First-principles data

[ωB97M(2)//PBE0-D3(BJ)] gas-phase reaction AsH2(NEtMe) → AsH2(NHMe) + C2H4 (remark: not checked against measurements): activation enthalpy at 298 K (one step) = 273.8 kJ/mol
[ωB97M(2)//PBE0-D3(BJ)] gas-phase reaction Ni(dmamp)2 + HF → NiF(dmamp) + Hdmamp, dmamp: 1-dimethylamino-2-methyl-2-propoxo (remark: not checked against measurements; the saddle lies below the separated products; far from the other functionals; a ground state's spin is unsure; the reactants first form a complex; the products need a change of spin; the barrier from the reactants' complex may be much higher): activation enthalpy at 298 K (one step, from separated reactants) = 11.4 kJ/mol
[r2SCAN-D4//PBE0-D3(BJ)] gas-phase reaction ZnH(CF3) → Zn + CHF3 (remark: not checked against measurements; the program warned about an electronic state): activation enthalpy at 298 K (one step) = 290.7 kJ/mol
[CCSD(T)//ωB97X-D3(BJ)] gas-phase formation of ZrHCl3 and SiHCl3 from ZrCl4 and SiH2Cl2 via ligand exchange (remark: not checked against measurements; the saddle lies below the separated products; a lower saddle may exist; its basis overbinds saddles with such heavy atoms, so the barrier is probably too low): activation enthalpy at 298 K (from separated reactants, singlet path) = 98.6 kJ/mol
[PBE0-D3(BJ)] the gas-phase reaction GeEtCl3 → GeHCl3 + C2H4 (remark: not checked against measurements): activation enthalpy at 298 K (one step) = 355.0 kJ/mol, activation entropy at 298 K and 1 bar (one step) = -16 J/(mol K)
[r2SCAN-D4//PBE0-D3(BJ)] the gas-phase reaction Pb(OEt)4 → PbH(OEt)3 + MeCHO (remark: not checked against measurements): activation enthalpy at 298 K (one step) = 152.7 kJ/mol
[PBE0-D3(BJ)] the gas-phase reaction CH3CHCCCH2 → CH3CCCCH + H2 (remark: the same calculation in ωB97M-V missed its lab check on main-group barriers): activation enthalpy at 298 K (one step) = 338.5 kJ/mol, activation entropy at 298 K and 1 bar (one step) = -5 J/(mol K)
[ωB97M-V//PBE0-D3(BJ)] the gas-phase reaction SiMeCl3 + HF → SiFCl3 + CH4 (remark: not checked against measurements; the barrier from the reactants' complex may be much higher): activation enthalpy at 298 K (one step, from separated reactants) = 165.6 kJ/mol, Gibbs energy of activation at 298 K and 1 bar (one step, from separated reactants) = 209 kJ/mol, Gibbs energy of activation at 500 K and 1 bar (one step, from separated reactants) = 240 kJ/mol, Gibbs energy of activation at 700 K and 1 bar (one step, from separated reactants) = 271 kJ/mol
[ωB97M-V//PBE0-D3(BJ)] gas-phase reaction WOCl4 + H2O → WOCl3(OH) + HCl (remark: not checked against measurements; the barrier from the reactants' complex may be much higher): activation enthalpy at 298 K (one step, from separated reactants) = 17.2 kJ/mol, Gibbs energy of activation at 298 K and 1 bar (one step, from separated reactants) = 60 kJ/mol, Gibbs energy of activation at 500 K and 1 bar (one step, from separated reactants) = 89 kJ/mol, Gibbs energy of activation at 700 K and 1 bar (one step, from separated reactants) = 118 kJ/mol
[ωB97M-V//PBE0-D3(BJ)] gas-phase reaction Y(iPr-fmd)3 + NH3 → Y(NH2)(iPr-fmd)2 + HiPr-fmd, iPr-fmd: N,N'-diisopropylformamidinato (remark: not checked against measurements; the saddle lies below the separated products; the barrier from the reactants' complex may be much higher): activation enthalpy at 298 K (one step, from separated reactants) = 5.6 kJ/mol, Gibbs energy of activation at 298 K and 1 bar (one step, from separated reactants) = 50 kJ/mol, Gibbs energy of activation at 500 K and 1 bar (one step, from separated reactants) = 79 kJ/mol, Gibbs energy of activation at 700 K and 1 bar (one step, from separated reactants) = 107 kJ/mol
[PBE0-D3(BJ)] gas-phase reaction Al(MeCp)Cl2 → AlHCl2 + cyclo[C(CH2)CHCHCHCH] (remark: the same calculation in ωB97M-V missed its lab check on main-group barriers; the saddle lies below the separated products; a bond opens before this saddle, over an unknown barrier): activation enthalpy at 298 K (one step) = 210.0 kJ/mol, activation entropy at 298 K and 1 bar (one step) = -3 J/(mol K)
[ωB97M-V//ωB97X-D3(BJ)] gas-phase abstraction Ru(cymene)(chd) + H → Ru(cyclo[C(CH(CH3)2)CHCHC(CH2)CHCH])(chd) + H2, chd: 1,3-cyclohexadiene, cymene: p-cymene (remark: this method missed its lab check on activation energies): activation enthalpy at 298 K (from separated reactants, doublet path) = 27.0 kJ/mol